{"formula": "IrCoGe4", "sg": "P4/mmm, tetragonal", "xc": "HSE12s", "volume per atom [Å³ per atom]": 16}
{"formula": "SrAg2Al2", "sg": "I4/mmm, tetragonal", "xc": "PBEsol+D3", "N(E) within ~0.2 eV of EF [states/eV per atom]": 0.484}